[r2SCAN] K3CoTa4Si2O17 (C2/m): atomic volume = 11.1 Å³ per atom
[PBEsol] VPd5Te2 (I4/mmm): atomic volume = 18.1 Å³ per atom
[r2SCAN] K4CdSF4 (I4/mmm): atomic volume = 19.4 Å³ per atom
[r2SCAN] La2TiAu4O2 (Cmce): atomic volume = 20.1 Å³ per atom
[r2SCAN+rVV10] Se4Br2 (C2): atomic volume = 29.0 Å³ per atom
[r2SCAN+rVV10] Hg2ZnS3 (P1): atomic volume = 22.4 Å³ per atom
[r2SCAN] Li3SrGaSe4 (Pnma): atomic volume = 24.7 Å³ per atom
[r2SCAN+U] Cr5VO10 (P-1): atomic volume = 9.9 Å³ per atom